[HSEsol] hexagonal U-Hg compound UHg2 (11-20) [P6/mmm], 10.1 Å film: net magnetization = 1.10 μ_B/atom
[r²SCAN] orthorhombic thallium manganese chloride (001) [Pnma], 14.4 Å film: net magnetization = 1.00 μ_B/atom
[vdW-DF-cx] V2Mo2S4TeSe3 [Pm]: net magnetization = 0.13 μ_B/atom
[PBEsol+SOC] monoclinic V3Se4 (vanadium selenide) [C2/m]: net magnetization = 0.29 μ_B/atom